Computed values

According to r²SCAN+rVV10, CsYTe2 (P63/mmc) has a net magnetization of 0.00 μB per atom. According to HSE06 hybrid DFT, Ra3SnO (P63/mmc) has an atomic volume of 36.3 Å^3/atom.